Calculated properties

Compound & Symmetry & Functional & Volume [Å³ per atom] \\
\hline
ScAgZnAl & F4̄3m, cubic & PBEsol & 16.6 \\
PtNi₂B & Cmcm, orthorhombic & PBEsol & 10.3 \\
Fe2CoPt5Ni4 & P1 & MACE-MPA-0 (machine-learned potential) & 13.4 \\
Rh₅NiAl₄ & P4/mmm, tetragonal & PBEsol & 13.0 \\
ordered ScSe₀.₅S₀.₅ & R3m, rhombohedral & PET-OMat-S (machine-learned potential) & 19.2 \\
ZrSc₂Pt₃Zn₃ & Amm2, orthorhombic & r2SCAN+D3(BJ)-ATM & 17.1 \\
Ti4NiAg & P4/mmm & r2SCAN+rVV10 & 15.6 \\
AlB2-type BaGa₂ & - & r2SCAN+rVV10 & 28.4 \\
BaAg2SnSe3Te & P1 & SevenNet-l3i5+D3(BJ) (machine-learned potential) & 28.2 \\
Ba4Zn2AgAl & Pmm2 & PBEsol & 33.9 \\
Pt2GeSi2 & P21/m & PBEsol & 16.9 \\
PdNi₂Al₃ & P4/mmm, tetragonal & r²SCAN & 12.6 \\
MgNiIn & Pnma, orthorhombic & r²SCAN & 18.8 \\
Mo₂Ir₅Pt & Amm2, orthorhombic & LDA & 14.1 \\
LaYZn₄Ga₄ & Cmmm, orthorhombic & SOGGA11 & 20.1 \\
Sc6NiZn5 & Cmmm & PET-OMat-S (machine-learned potential) & 18.3 \\
HfTaSe & P4/nmm & r2SCAN+D3(BJ) & 19.7 \\
Cu₃Au₂Sn & C2, monoclinic & PET-OMAD-S (machine-learned potential) & 15.0 \\
Ag₄Zn₄AlGa₃Te₁₂ & P1, triclinic & HSE06 & 30.3 \\
Ta₄Pt₄Al₃In & P4̄3m, cubic & PET-OMat-S (machine-learned potential) & 19.1 \\
InGa5TeS5 & Cm & r2SCAN+D3(BJ) & 24.0 \\
CaSb & P6₃/mmc, hexagonal & PBEsol & 31.6 \\
Hf₃RhCo₂ & Cmmm, orthorhombic & PBEsol & 15.6 \\
Pd₄AgHg₂ & Immm, orthorhombic & r²SCAN & 16.7 \\